compound; space group; case; functional; remark; result; measured
rhombohedral Mn₂Ni₃; R-3m; biaxially strained by -3.6% in the (10-10) plane; DFT-PBEsol; doubtful: the reference from which the result counts may be unsound; E_strained − E_unstrained 37.28 meV atom⁻¹; -
orthorhombic Nb₂MoO₈; Cmm2; 2.5 GPa; MS-PBEl; -; V/N 14 A^3/atom; -
orthorhombic ordered W₀.₅Mo₀.₅; Cmme; -; SCAN; -; V/N 16 A^3/atom; -
W6CoPtNi4; Amm2; -4.5% biaxial strain in the (100) plane; DFT (LDA); -; DOS near E_F (about ±0.4 eV) 0.843 states/eV per atom; -
tetragonal W₅Se₂; I4/mmm; -; HSE06+D3(BJ); -; lowest q = 0 optical phonon frequency ν_opt (minus sign if imaginary) 56.80 1/cm; -
monoclinic KCN; Cc; 0.5 GPa; DFT-PBEsol; -; "unit-cell parameter a 7.235 Å; lattice constant b 4.377 Å; length of lattice vector c 8.616 Å; crystal density 1.677 g/cm3; mean NN distance 1.714 Å; smallest first-neighbour distance of nitrogen 1.176 Å"; KCN (Fm-3m) at ambient pressure: density 1.55 g/cm³
orthorhombic ordered BiSe₀.₂S₀.₈; Immm; -; DFT-PBEsol; -; DOS near E_F (about ±0.2 eV) 0.537 states/eV per atom; -
triclinic C₃₂H₃₀O₈S₂; P-1; -; vdW-DF-cx; -; calculated band gap E_g 0.7 eV; -
HfSn2TiS8; C2/m; -; hybrid DFT (HSE06); -; calculated E_g (direct) 0.998 eV; -
beta-CsPbBr₃; -; biaxially strained by -1.2% in the (001) plane; DD-RSH-CAM; -; calculated E_g (direct) 3.131 eV; -
trigonal La₉Mn₂Sn₃; P-3m1; -; PET-OMat-S (machine-learned potential); -; "C44 18.62 GPa; polycrystalline Poisson's ratio ν (Hill average) 0.285; longitudinal acoustic velocity (polycrystalline average) 3.141 km s⁻¹; transverse sound velocity v_t of the polycrystalline aggregate 1.724 km s⁻¹; Debye characteristic temperature from elastic data 183.2 K"; -
2H delafossite YCuO₂; -; -; DFT-PBEsol; doubtful: two programs disagree under PBEsol; imaginary refractive index (193 nm) 0.736; -
tetragonal Zr₂PtIr₃Si₄; P-4m2; -; hybrid DFT (HSE06); -; "C33 305.5 GPa; C44 81.17 GPa; polycrystalline Poisson's ratio ν (Hill average) 0.355; longitudinal acoustic velocity (polycrystalline average) 5.358 km s⁻¹; transverse sound velocity v_t of the polycrystalline aggregate 2.540 km s⁻¹; Debye characteristic temperature from elastic data 340.4 K"; -
CaIrO3-type ZnGeO₃; -; -; hybrid DFT (HSE06); -; E_form -1.5 eV per atom; -
rhombohedral ordered GaP₀.₈Sb₀.₂; R3m; -; DFT (r2SCAN); doubtful: the gap is so narrow that the bands may be inverted; conduction-band effective mass 0.18 mₑ; -
cubic LiMnAu₂; Fm-3m; -; DFT (LDA); -; magnetization M 1.0 Bohr magnetons per atom; -
C15b Laves phase MgCu₄Sn; -; -; DFT-PBEsol; -; DOS near E_F (about ±0.2 eV) 0.149 states/eV per atom; -
RbPbRhF6; F-43m; -; MN15-L; -; conduction-band effective mass 0.75 mₑ; -
orthorhombic Al₄BPAs₄; Imm2; -; GW (G0W0 from r²SCAN); -; calculated band gap E_g 1.5 eV; -
monoclinic LuScTa₂O₈; P2; -; DFT (r2SCAN); -; "unit-cell parameter a 4.919 Å; lattice constant b 5.714 Å; length of lattice vector c 5.180 Å; crystal density 8.103 g/cm3; mean NN distance 1.966 Å; conventional-cell β 92.49 deg"; -
rhombohedral TlAgMnSnI₆; R3; -; DFT-PBEsol; -; calculated band gap E_g 1.1 eV; -
hexagonal Ta₃ReS₈; P-6m2; biaxially strained by +4.5% in the (0001) plane; rev-vdW-DF2; -; V/N 21 A^3/atom; -
Sr3Ta2HfO9; P-3m1; -; hybrid DFT (HSE06); -; lowest q = 0 optical phonon frequency ν_opt (minus sign if imaginary) 79.51 1/cm; -
In3PAsSb; Pm; -2.4% uniaxial strain along [100]; SOGGA; -; calculated band gap E_g 0.0 eV; -